Task: estimate the PET-MAD-S 1.6 (machine-learned potential) result for ordered In0.25Al0.75Sb (space group P-4m2, no. 115) (keeping the GaAl3Sb4 lattice).
Answer: c44 32.07 GPa

Q: What does PET-OMAD-S (machine-learned potential) give for ordered ZnS0.25Se0.25Te0.5 (space group R3m, no. 160)?
A: The lowest zone-centre optic mode frequency (negative when imaginary) is 36.22 1/cm.

Task: estimate the GGA-PBEsol result for TlSbGe2N4 (space group I-4, no. 82).
Answer: cell volume per atom 14.6 A^3/atom

Task: estimate the RPBE result for ordered CsCl0.5I0.5 (space group R-3m, no. 166).
Answer: formation energy per atom -1.79 eV per atom

Q: What does r2SCANh give for InGaSb2 (space group Cm) (Cm order with 56% unlike pairs) (remark: doubtful: it includes the strain energy of another functional's geometry)?
A: The energy measured from that of the Cm ordering with an unlike-pair fraction of 39% is -2.814 meV atom⁻¹.

Task: estimate the revPBE result for InB2N3 (space group Amm2, no. 38).
Answer: me* 0.45 m_0

Task: estimate the PET-MAD-S 1.6 (machine-learned potential) result for Cd3Zn3S5Se (space group Pmm2).
Answer: cell volume per atom 18.7 A^3/atom

Q: What does GGA-PBEsol give for cobalt monoarsenide (CoAs) (space group Pnma, no. 62)?
A: The electronic DOS in a window of about ±0.2 eV centered on the Fermi energy is 0.630 states/eV per atom.